1. amorphous SiO2 with a free OH density of 1.4 nm⁻², etch step (*O)3Si(OH) + HCl(g) → (*O)3SiCl + H2O(g) (HCl replacing OH), four-coordinate Si site, Si-O = 1.62/1.64/1.64/1.66 Å in the initial state, 1.62 Å bond dissociates, 1.45 nm² periodic cell: r²SCAN+rVV10 (remark: not checked against measurements; one patch of a glass that a learned potential made; one site of one small amorphous model; other bonds change too; the surface is metastable, as it has a lower form) energy of reaction for infinitely separated reactants and products 0.14 eV, reaction energy before product desorption (relative to isolated reactants) -0.23 eV, desorption energy E_des of the volatile product 0.37 eV
2. rutile (titanium dioxide), fluorine at the oxygen position, charge 0, spin 1/2, about Cs symmetry, nucleus: Ti with 5 O at 1.98 to 2.04 Å and 1 F at 2.08 Å, with the most spin: PBEsol on HSE06 geometries (remark: not checked against measurements) quadrupole coupling constant eQV_zz/h for titanium-47 -0.02 MHz
3. a shorted capacitor of polar (Pca21) HfO2 (001) between Mo-ended MoN(0001) electrodes, 8 cation planes thick, NiAs-type MoN strained to fit the film, abrupt single-domain model, polarization counted from cubic fluorite, planes counted from the interface that the polarization points away from: r²SCAN+rVV10 (remark: not checked against measurements; the electrode is strained by up to 5.7%) avg. cation Bader charge, cation plane no. 7 2.65 e, avg. cation Bader charge, cation plane no. 8 2.25 e
4. zinc-blende GeSi, copper at the germanium position: DD-RSH-CAM (remark: less sure for a partly filled d or f shell; this method missed its lab check) transition level ε(-1/-2) measured from the VBM 0.68 eV, transition level ε(-1/-2) measured down from the CBM 0.33 eV
5. Al–O cleavage of [Al(OH)3-OSi(OH)3]⁻(aq) by HF2⁻(aq) (Al silicate cluster model), 3 additional explicit waters, etchant concentration 1 mol/L, via initial coordination of the entering group to the metal: r²SCAN-D4/SMD//B3LYP-D4 (remark: this method missed its lab check; continuum solvation is poor at so high a charge; includes the metal's uptake of water; the metal may hold too few waters; forms with a further bridge, which can be much lower, were left out) free energy of the pre-reaction complex with respect to the isolated reactants at 25 °C -9.7 kJ/mol, activation free energy from the separated reactants to the first transition state (Al–F bond formation) at 25 °C 16.9 kJ/mol, ΔG(INT1) at 25 °C relative to separated reactants (scissile bond intact, incoming non-water ligand coordinated to the metal) -38.7 kJ/mol, Gibbs free energy change ΔG on going from the separated reactants to the second TS (Al–F bond formation) at 25 °C -11.8 kJ/mol, ΔG(IM2) relative to isolated reactants (bond unbroken, new metal-bound group other than H₂O, T = 25 °C) -32.9 kJ/mol, Gibbs energy ΔG of the Al–O bond-breaking transition state TS3 at 25 °C referenced to infinitely separated reactants 9.6 kJ/mol
6. wurtzite AlN in P63mc, B on Al's site next to interstitial H, charge +1, Cs symmetry, atom: the defect's B, with 3 N and 1 H as neighbours: r²SCAN Einstein frequency along the stiffest axis (all other atoms fixed) 806 1/cm, single-atom vibrational frequency along the axis of intermediate stiffness with all other atoms frozen 801 1/cm, lowest principal Einstein frequency of the atom with the rest of the lattice held fixed 687 1/cm
7. Re2SbO6 in #15, structure optimized with r2SCAN, axes chosen so that a > c > b: PBEsol resistivity times electron mean free path (same λ for all states, from the directional mean of the conductivity) 29.1 ×10⁻¹⁶ Ω m²
8. gaseous tris(acetylacetonato)rhodium (Rh(acac)3), Rh atom (bonded to 6 O), in the isolated-molecule limit: RPBE ΔSCF on r²SCAN+rVV10 geometries (remark: its lab check passed, but lacked some of these elements; its calibration, in a metal, may not carry over; less sure for a transition metal in a compound) Rh 3d5/2 ionization potential (IP, relative to vacuum, aligned to one experimental line) 314.63 eV